Within PBEsol, tetragonal Re3 Si4 in I4/mmm, tetragonal is found to have a density of states within about 0.2 eV of the Fermi level of 0.394 states/eV per atom. NbS in P-6m2 (+2% biaxial strain in the (10-10) plane) was studied in PBEsol, where its density of states within about 0.2 eV of the Fermi level equals 0.627 states/eV per atom, its mean Fermi velocity equals 5.735 10⁵ m/s, its energy relative to the unstrained cell equals 12.97 meV/atom and its mean in-plane stress, positive in tension equals 7.066 GPa. Within PBEsol, Sc2SiAl in Pmma (on the lattice of Sc2GaAl) is found to have a density of states within about 0.2 eV of the Fermi level of 0.825 states/eV per atom. Within r2SCAN+SOC, hexagonal Ga3 Ge2 Ir1 Mg3 in P-62m, hexagonal (remark: doubtful) is found to have a density of states within about 0.2 eV of the Fermi level of 0.372 states/eV per atom. cubic Ca1 Cu1 Y1 Zn1 in F-43m, cubic was studied in WC, where its density of states within about 0.2 eV of the Fermi level equals 0.643 states/eV per atom and its mean Fermi velocity equals 4.632 10⁵ m/s. hexagonal Au1 Cu1 Ta1 in P-6m2, hexagonal was studied in LDA, where its density of states within about 0.2 eV of the Fermi level equals 0.312 states/eV per atom and its mean Fermi velocity equals 6.156 10⁵ m/s. tetragonal Ca1 Ir2 Zr1 in P4/mmm, tetragonal was studied in LDA (remark: doubtful), where its density of states within about 0.2 eV of the Fermi level equals 0.397 states/eV per atom and its mean Fermi velocity equals 5.051 10⁵ m/s. hexagonal Al1 Au1 Zr1 in P63/mmc, hexagonal was studied in BEEF-vdW, where its density of states within about 0.2 eV of the Fermi level equals 0.879 states/eV per atom, its shear modulus (Hill average) equals 48.45 GPa, its Young's modulus (Hill average) equals 127.9 GPa, its elastic constant C11 equals 220.5 GPa, its elastic constant C12 equals 78.45 GPa and its elastic constant C13 equals 99.25 GPa. Within PBEsol, hexagonal B4 Ca1 Sc1 in P6/mmm, hexagonal is found to have a density of states within about 0.2 eV of the Fermi level of 0.223 states/eV per atom, a shear modulus (Hill average) of 152.2 GPa, a Young's modulus (Hill average) of 346.3 GPa, an elastic constant C11 of 408.8 GPa, an elastic constant C12 of 44.34 GPa and an elastic constant C13 of 51.16 GPa. cubic Al1 Cu2 Pt1 in F-43m, cubic was studied in HSE06, where its density of states within about 0.2 eV of the Fermi level equals 0.251 states/eV per atom and its mean Fermi velocity equals 12.85 10⁵ m/s. trigonal Mo2 N4 Ta1 W1 in P-3m1, trigonal (under 6 GPa) was studied in r2SCAN, where its density of states within about 0.2 eV of the Fermi level equals 0.313 states/eV per atom. hexagonal Cu1 In1 Zr1 in P63/mmc, hexagonal was studied in HSE06, where its density of states within about 0.2 eV of the Fermi level equals 0.238 states/eV per atom.